Computed values

H-covered Ge(111) surface, apart from the reacting sites, reaction F* + H* → HF(g) (recombinative desorption) at two neighbouring top atoms (Ge-F and Ge-H), 1.25 nm² surface cell by rev-vdW-DF2//r2SCAN+rVV10 (remark: not checked against measurements) -> reaction energy (to the separated products) 1.60 eV, reaction energy (to the adsorbed products, before desorption) 1.30 eV, desorption energy of the gaseous product 0.30 eV
PSG with a cation fraction P/(P + Si) of 1/9 (model Si₃₂P₄O₇₄), reaction P=O + H2 → P(H)-OH of one molecule with one P=O bond, for a single 1.45 Å double bond picked because its product lies low, with 4 O on the attacked P and 1 P on the O of the double bond by PBE0-D3(BJ) on r2SCAN+rVV10 geometries (remark: the same calculation in r2SCAN+rVV10 missed its lab check on reaction energies; the glass is a bond-switching model) -> reaction energy (from the free gas and the empty glass, negative if favourable) 0.45 eV
a-SnO₂, reaction Sn-O + HBr → Sn-Br + H-O of one molecule with one Sn-O bond, bond selected as typical, Sn–O distance 2.05 Å, first shell of 6 O for the attacked Sn and 3 Sn for the leaving O, Sn–O–Sn angles involving the bond 102°, 130° by rev-vdW-DF2 on r2SCAN+rVV10 geometries (remark: the same calculation in r2SCAN+rVV10 missed its lab check on reaction energies; a learned potential made the glass; other bonds change too; the search is unsure in glasses with a metal; includes a lasting rearrangement of the glass) -> reaction energy (from the free gas and the empty glass, negative if favourable) 2.97 eV
reaction AlH2(hfac)* → AlH2* + hfac* on Al/Cu-terminated θ-CuAl2(101), hfac: hexafluoroacetylacetonate by rev-vdW-DF2 (remark: this method puts whole depositions too far uphill; the surface itself rearranges) -> reaction energy (each species adsorbed separately) 0.72 eV
reaction Al(CH₃)₂Cl* + CuCl* → Al(CH₃)₂Cl₂* + Cu* on Al/Cu-terminated η2-CuAl(001) (axes b < c < a) by rev-vdW-DF2 (remark: this method puts whole depositions too far uphill) -> reaction energy (each species adsorbed separately) 0.41 eV
a-WO₃, reaction W-O + H2 → W-H + H-O of one molecule with one W-O bond, typical W–O bond (1.69 Å) whose attacked W has 5 O neighbours and whose leaving O has 1 W neighbours by r2SCAN on r2SCAN+rVV10 geometries (remark: the same calculation in r2SCAN+rVV10 missed its lab check on reaction energies; a learned potential made the glass; its cells are open ones, with large voids; the search is unsure in glasses with a metal; reducing the cations instead may be far more favourable; the attacked bond doesn't fully break) -> reaction energy (from the free gas and the empty glass, negative if favourable) 1.00 eV
amorphous SiO₂ bearing 1.4 free OH groups per nm², ligand transfer O* + Hhfac → O-H* + hfac*, which hands hfac to a top Si atom (originally bonded to 4 O), 1.45 nm² surface cell by RPBE//r2SCAN+rVV10 (remark: not checked against measurements; another Si also takes a fifth neighbour, which the equation doesn't show; one patch of a glass that a learned potential made; the site is in a strained three-membered ring; the surface is metastable, as it has a lower form) -> reaction energy (from the separated reactants to the product, in the surface's lowest form found) 0.03 eV
a-Si₂N₂O, reaction Si-N + HCl → Si-Cl + H-N of one molecule with one Si-N bond, for one typical Si–N bond of length 1.76 Å, Si bound to 1 O and 3 N, departing N bound to 3 Si, Si–N–Si angles of 134° and 139° to this bond by r2SCAN+rVV10 (remark: this method missed its lab check on reaction energies; a learned potential made the glass) -> reaction energy (from the free gas and the empty glass, negative if favourable) 1.35 eV